When orthorhombic PdSb2 (palladium diantimonide) (No. 58) (+1.2% uniaxial strain along [010]) is calculated with optB86b-vdW, the density of electronic states g(E) within roughly 0.2 eV on either side of the Fermi level is 0.402 states/eV per atom, the strain energy is 1.392 meV/atom and the uniaxial stress (tension positive) is 1.494 GPa.
We ran r2SCAN+SOC on monoclinic Nb2Cu (No. 11) (on the lattice of V2Cu) and found that its calculated energy gap is 0.00 eV.
When tetragonal Ti4AuAg (No. 123) is calculated with EAM (force field) (remark: doubtful: it relaxed to a cell whose proportions differ from the given one's by over 8%; without LO-TO splitting), the ω_max(Γ) is 249 1/cm.
When WFe3Si2 (P4/mmm) (+1.5% uniaxial strain along [100]) is calculated with HSE12, the average volume per atom is 10.9 Å³/atom.